Computed values

Crystal  System  Theory  Remark  ¹⁷O quadrupolar coupling constant C_Q [MHz]  EFG asymmetry parameter η
amorphous InGaZnO$_4$  O atom (bonded to 1 Ga and 2 Zn; 3.34 Å from the defect) at an O vacancy (charge +2; the missing O was bonded to 1 Ga and 2 Zn; nearest metals Zn at 2.3 Å, Zn at 3.0 Å, Ga at 3.4 Å, Zn at 3.5 Å and Ga at 3.6 Å)  r2SCAN  such values missed their lab check; a learned potential made the glass; includes a lasting rearrangement of the glass  4.58  0.38